Formula; System; Method; Average distance from silicon to the coordinated carboxyl oxygen [Å]; d_avg(Si–OH) [Å]; Count of donated hydrogen bonds to outer-sphere water; Number of H-bonds accepted from outer-shell waters
[Si(C3H2O4)2(OH)2]2− in water; "octahedral, singlet, ligand bound by 4 carboxyl O; ligand, in any protonation state: malonate"; B3LYP-D4/C-PCM with 12 explicit outer waters; 1.817; 1.720; 1; 9